{"compound": "4H-silicon carbide", "space_group": "P6₃mc", "system": "(S_{C} + Si_{C}) complex, 4H polytype, charge 0, on the C site with 4 Si at 1.88 to 1.90 Å and the C site with 4 Si at 1.89 Å", "method": "r²SCAN", "remark": "such values missed their lab check", "initial-state ΔEB(C 1s) w.r.t. perfect crystal (one atom at r = 4.5 Å from defect center, higher-valued of 2 site types at this r) [eV]": 0.24, "C 1s binding energy shift relative to defect-free bulk in the initial-state approximation (single atom 4.7 Å from the defect centre) [eV]": 0.01}
{"compound": "H interstitial in amorphous In-Mg-O (In:Mg = 5:1)", "system": "charge -1, with H bonded to In at 1.90 Å, In at 1.97 Å, In at 2.29 Å, and 2.41 Å from the nearest O", "method": "r²SCAN", "remark": "a learned potential made the glass; this method's wavenumbers just missed their lab check", "frequency of the highest harmonic H mode [1/cm]": 1426, "Bader charge of H [e]": -0.46}
{"compound": "HfO₂ with the monoclinic P21/c structure, C incorporated on 3.12% of anion sites, O-site vacancies (3.12%) providing charge compensation", "system": "stress-free, Hf32C2O60 cell", "method": "HSE06 on r2SCAN+rVV10 geometries", "remark": "not checked against measurements", "calculated band gap (counting any defect levels) [eV]": 3.6}
{"compound": "orthorhombic rhodium silicide (RhSi)", "space_group": "Pnma", "system": "vacancy-mediated Sc diffusion, on Rh's site, paired with a vacancy of Rh, axes b < a < c", "method": "RPBE on r2SCAN geometries", "remark": "not checked against measurements", "vacancy–solute binding energy, positive for attraction [eV]": 0.43}
{"compound": "Nb_3 cluster supported on a WS₂ monolayer", "system": "lowest flat-lying form", "method": "r2SCAN+rVV10", "smallest Nb-Nb separation within the cluster [Å]": 2.68, "shortest distance to a surface S atom [Å]": 2.33, "cluster charge by Bader (QTAIM) partitioning [e]": 2.26, "Hirshfeld-partitioned net spin moment on the supported cluster [μ_B]": 0.7, "binding energy of the cluster to the surface, relative to the free cluster in the same frozen geometry (positive if bound) [eV]": 5.47}
{"compound": "A-type lanthanum(III) oxide", "system": "(Zr_{La} + V_{O}) complex, charge 0, spin 1/2, on the O site with 4 La at a mean 2.39 Å, about Cs symmetry", "method": "HSE", "remark": "this charge is never the stable one", "total spin population on the La atoms [electrons]": 0.50, "total spin population on the O atoms [electrons]": 0.37, "total spin population on the Zr atoms [electrons]": 0.12}
{"compound": "reactant complex of the gas-phase ligand exchange Ru(EtCp)(dmpd) + AlCl3 → Ru(dmpd)Cl + Al(EtCp)Cl2", "system": "singlet; dmpd: 2,4-dimethylpentadienyl", "method": "PW6B95-D3(BJ)//ωB97X-D3(BJ)", "remark": "not checked against measurements", "ΔH_298 with respect to the isolated reactants [kJ mol⁻¹]": -141.2}
{"compound": "the aqueous half-reaction [GeF(OH)5]²⁻ + 2 H⁺ + 2 e⁻ ⇌ [GeOF(OH)]²⁻ + 3 H2O", "method": "ωB97M-V/SMD//B3LYP-D4 with 12 explicit outer waters plus a DLPNO-CCSD(T) correction found without them", "remark": "the method's mean absolute error on like measurements is 0.08 V", "standard half-cell reduction potential versus SHE [V]": -0.22}
{"compound": "clean monoclinic HfO₂(001) surface", "system": "F atom (bonded to 2 Hf of the surface) of reacted BF3 (split into BF2 (on Hf and O) and F (on Hf)), coverage 0.95 per nm²", "method": "PBEsol ΔSCF on r2SCAN+rVV10 geometries", "remark": "its lab check passed, but had no case like this; the surface is metastable, as it has a lower form; other products may be lower", "binding energy Eb of the fluorine 1s level with respect to the vacuum level of the surface without adsorbates (calibrated to one measured line) [eV]": 690.51}
{"compound": "hydroxylated m-ZrO₂(1̄11) slab with 4.5 bridge-bonded OH per nm² of surface", "system": "C atom (in C12H10Co2O6; bonded to O and Co; one of 5 alike) of reacted dicobalt hexacarbonyl tert-butylacetylene (rearranged), coverage 0.75 per nm²", "method": "r2SCAN ΔSCF on r2SCAN+rVV10 geometries", "remark": "not checked against measurements; other products may be lower; less sure, as electrons probably drifted into a level that the hole pulls down", "core-level C 1s binding-energy shift (relative to C bonded to O and Co in gaseous CCTBA, a mean over 6 such atoms) [eV]": -0.91, "final-state (screening) part of the C 1s shift (relative to C bonded to O and Co in gaseous CCTBA, a mean over 6 such atoms) [eV]": -1.24}
{"compound": "the transition state of the gas-phase protolysis GeH4 + PH3 → GeH3PH2 + H2", "system": "singlet path", "method": "ωB97X-D3(BJ)", "imaginary frequency magnitude [1/cm]": 1678, "sum of Hirshfeld atomic charges Σq over the fragment from reactant 1 [e]": -0.05}
{"compound": "gaseous TeMe(NHtBu)", "system": "name: (tert-butylamido)(methyl)tellurium", "method": "binary-encounter-Bethe (BEB) theory on G0W0 levels//ωB97X-D3(BJ)", "remark": "not checked against measurements", "Maxwellian-averaged ionization rate coefficient at an electron temperature of 2 eV [m³/s]": 1.3e-15, "Maxwellian-averaged ionization rate coefficient at an electron temperature of 3 eV [m³/s]": 7.7e-15, "Maxwellian-averaged ionization rate coefficient at an electron temperature of 5 eV [m³/s]": 4.1e-14, "Maxwellian-averaged ionization rate coefficient at an electron temperature of 10 eV [m³/s]": 1.8e-13}